First-principles data

LaAgO$_2$ (R$\bar{3}$m, No. 166) (+2% uniaxial strain along [0001], other dimensions held) was studied in HSE06@PBE, where its calculated band gap equals 4.17 eV.